Simulation summary

crystal  symmetry  case  theory  mean radial shift ⟨Δr⟩ of the defect's first neighbours (negative if inward) [Å]  largest host-atom relaxation distance [Å]
trigonal HfSnS4  #164  neutral vacant sulfur site (next to 3 Sn), supercell size: 24 atoms  PBE+D3(BJ)  0.002  0.687
tetragonal HgZnTe2  #115  neutral vacant tellurium site, supercell size: 32 atoms  PBE  -0.099  0.892
Ge3N4  P31c  neutral Ge vacancy (site 1 of 2), 28-atom cell  r2SCAN  0.102  0.529
trigonal GaAlAs2  #156  neutral vacant aluminum site (site 1 of 2), 32-atom supercell at +2.4% (0001) epitaxial strain  PBE  0.000  0.128
ZrHfO4  P-4m2  neutral Hf vacancy, 24-atom cell  PBEsol  0.065  0.276
rhombohedral Al4C3  -  neutral vacant carbon site (6-fold site), 28-atom supercell at -1.5% (0001) epitaxial strain  PBEsol  0.007  0.025
In3AlAsSb3  R3m  neutral As-on-In antisite (site 1 of 3), 32-atom cell  PBEsol  -0.093  0.302
tetragonal RbZn4As3  #123  neutral arsenic-on-zinc antisite, supercell size: 32 atoms  r2SCAN  0.064  0.190
rhombohedral Al2AsSb  #160  neutral aluminum-on-arsenic antisite, supercell size: 28 atoms  PBE  0.050  0.109
rhombohedral In4TeSe2S  #160  neutral vacant tellurium site, supercell size: 32 atoms  PBE+D3(BJ)  -0.340  0.357
cubic NiAsSe  #198  neutral selenium-on-nickel antisite, supercell size: 24 atoms  PBE  0.221  0.244
monoclinic GeSi3O8  #12  neutral vacant silicon site (site 1 of 2), supercell size: 36 atoms  PBEsol  0.126  0.204
TlVC2  R3m  neutral C vacancy (3-fold site), 28-atom cell  PBE  0.134  0.386
Ba2TiSnO6  Amm2  neutral O vacancy (next to 2 Sn), 30-atom cell  PBEsol  -0.094  0.191
h-TiAl2  -  neutral titanium-on-aluminum antisite (site 1 of 3), supercell size: 36 atoms  PBE  -0.001  0.056
C11b HfPd2  -  neutral vacant palladium site, 27-atom supercell at +2.4% (001) epitaxial strain  PBE  -0.009  0.140
rhombohedral Sb2Se3  #166  neutral vacant antimony site, supercell size: 35 atoms  PBE+D3(BJ)  -0.004  0.121
trigonal HfSSe  #156  neutral vacant sulfur site (site 1 of 4), supercell size: 36 atoms  PBE+D3(BJ)  0.341  0.359
TiNbC  P3m1  neutral Nb vacancy, 27-atom cell  PBEsol  0.048  0.091
rhombohedral In2GaAlSb4  #160  neutral vacant aluminum site, supercell size: 32 atoms  PBEsol  -0.355  0.848
Pb4SSe2Te  Pmm2  neutral Te-on-S antisite, 32-atom cell  PBEsol  0.136  0.233
trigonal PdNiSi  #157  neutral vacant silicon site (next to 6 Ni and 3 Pd), supercell size: 27 atoms  PBE  -0.040  0.058
monoclinic SnSiGe2  #6  neutral vacant germanium site (site 6 of 6), supercell size: 24 atoms  PBEsol  -0.347  0.556
antifluorite Mg2Sn  Fm-3m  neutral Sn-on-Mg antisite, 24-atom cell  PBE  0.067  0.067
trigonal Ge2PbC3  #156  neutral lead-on-germanium antisite (site 2 of 2), supercell size: 24 atoms  r2SCAN  0.159  0.173
trigonal InGa3S4  #156  neutral vacant sulfur site (site 2 of 4), supercell size: 32 atoms  PBE+D3(BJ)  -0.152  0.153
Ni3Pb2S2  R-3m  neutral Pb vacancy (8-fold site), 28-atom cell  r2SCAN  0.040  0.048
YSc4In2N7  Cm  neutral Sc vacancy (site 4 of 4), 28-atom cell  PBEsol  0.176  0.212
hexagonal Y2ScAlO6  #187  neutral vacant oxygen site (next to 3 Sc), supercell size: 30 atoms  PBEsol  0.016  0.032
Ge2Si  Pm  neutral Si vacancy (site 4 of 4), 24-atom cell  PBE  -0.312  0.497
orthorhombic HfNBr  #59  neutral vacant hafnium site, supercell size: 24 atoms  PBE+D3(BJ)  0.109  0.143
tetragonal IrCoAl4  #123  neutral vacant aluminum site, supercell size: 24 atoms  PBEsol  -0.059  0.201